Q: What does PBEsol give for 2H-silicon carbide?
A: The total energy with respect to the R3m structure is 2.19 meV atom⁻¹.

Q: What does r2SCAN+rVV10 give for 2H-germanium carbide (started as wurtzite)?
A: The total energy with respect to the R3m structure is 4.08 meV atom⁻¹.

Task: estimate the PBEsol result for LiSbS2 (P4/mmm).
Answer: total energy with respect to the R3m structure -116.8 meV atom⁻¹

Q: What does LDA give for cubic BaTiO3 (Pm-3m) (remark: doubtful: it includes the strain energy of another functional's geometry)?
A: The total energy with respect to the R3m structure is -0.20 meV atom⁻¹.

Q: What does PBEsol give for cubic bismuth antimonide (F4̄3m, cubic) (remark: doubtful: it includes the strain energy of another functional's geometry)?
A: The total energy with respect to the R3m structure is 316.8 meV atom⁻¹.

Task: estimate the LDA result for hexagonal tin carbide (P6₃mc, hexagonal) (started as P63mc (form 2)) (remark: doubtful: it includes the strain energy of another functional's geometry).
Answer: total energy with respect to the R3m structure -1.03 meV atom⁻¹

Task: estimate the PBE result for zinc-blende SiGe (F-43m).
Answer: total energy with respect to the R3m structure 2.08 meV atom⁻¹

Task: estimate the PBEsol+D3(BJ) result for tetragonal Cd₂SeTe (P4̄m2, tetragonal).
Answer: total energy with respect to the R3m structure -2.15 meV atom⁻¹